Simulation summary

amorphous indium gallium zinc oxide (In:Ga:Zn = 5:1:3 in atomic ratio) with interstitial hydrogen, 168-atom sample no. 4 / HISS (remark: a learned potential made the glass; the activation energy is too high, to judge by measurements) / long-range migration barrier from the lowest-energy site, charge state +1: 1.54 eV